DFT results

[HSE06] hexagonal La2O3 [#164], Y_La center, total magnetic moment 1 μB for q = +1 and 0 μB for q = 0 (remark: from an extrapolated curve; such values missed their lab check): lattice relaxation energy in charge state +1, starting from the relaxed structure of charge state 0 = 0.95 eV, electron–phonon coupling strength (Huang–Rhys factor) in charge state +1, from the geometry of charge state 0 = 38
[PBEsol] Ruddlesden-Popper form of Ba3Ti2O7, (001) film at 0% biaxial strain, space group Fmm2, the ideal Ruddlesden-Popper cell's axes a ≤ b (remark: not checked against measurements; functionals disagree on how polar it is; the cell is polar, so this may be a frozen ferroelectric's response): ionic polarization P_ion (nominal charges) = 12.4 μC/cm²
[HSE06-D3(BJ)//r2SCAN+rVV10] bare Si(100) showing the p(2×2) buckled-dimer structure, reaction AlMe2(OiPr) → AlMe(OiPr)* + Me* (dissociative adsorption), 1.18 nm² slab cell (remark: not checked against measurements): pre-reaction adsorption energy, negative when bound = -2.98 eV, reaction energy relative to the separated reactants = -3.62 eV, best-site reaction energy, separated reactants to product (best of the sites found) = -3.70 eV
[r2SCAN+rVV10] slab model of the monoclinic HfO2 (-101) surface (P21/c, free-standing, 16 cation layers), bare surfaces (remark: not checked against measurements): avg. cation Bader charge, cation layer no. 7 from surface, avg. of both faces = 2.65 e, avg. cation Bader charge, cation layer no. 8 from surface, avg. of both faces = 2.65 e